1. m-hafnium oxide, complex formed by sulfur replacing oxygen and sulfur replacing oxygen, most stable geometry for each charge state: r2SCAN (remark: not checked against measurements) relaxation volume (charge +2, Fermi level at the valence band top) 7.2 Å³, relaxation volume (charge +2, Fermi level at the conduction band bottom) 8.9 Å³, slope of the formation energy with tensile biaxial strain in the (001) plane (charge +2, Fermi level at the valence band top) -394 meV/%, slope of the formation energy with tensile strain under uniaxial stress along [100] (charge +2, Fermi level at the valence band top) -1 meV/%